First-principles data

With r²SCAN, we obtain for a substitutional iodine impurity at the phosphorus site in B3 aluminum phosphide a QTAIM charge of the I atom with the defect in the +2 charge state of -0.85 e, a QTAIM charge of the I atom with the defect in the +1 charge state of -0.84 e and a QTAIM charge of the I atom with the defect in the 0 charge state of -0.84 e.